CoPtSi2 (space group Pmc21, orthorhombic) / TM / formation energy: -0.70 eV/atom
HfNb3In2 (space group P1, triclinic), (001)-plane biaxial strain: -2% / r2SCAN meta-GGA / longest distance from Hf to its first shell of neighbours: 3.618 Å / strain normal to the (001) plane: 1.833 %
C2H5N3S3 (space group Cc, monoclinic) / G0W0+BSE / binding energy of the lowest direct exciton: 1.448 eV
Mg6ZnAl (space group P4/mmm) / PET-OMAD-S (machine-learned potential) / bulk modulus: 40 GPa
Lu3SiN (space group Cmcm, orthorhombic) / GGA-PBEsol / density of states within about 0.2 eV of the Fermi level: 0.768 states/eV per atom
Ga3AlTeSe3 (space group P3m1, trigonal), P = 1 GPa / rev-vdW-DF2 / computed smallest direct gap: 0.427 eV
Ba2ZnAl (space group Imm2, orthorhombic) / r2SCAN meta-GGA / mean Fermi velocity: 3.871 10⁵ m/s
Pb2NiF6 (space group P-3m1, trigonal) / r²SCAN+SOC / net magnetic moment: 0.22 μB/atom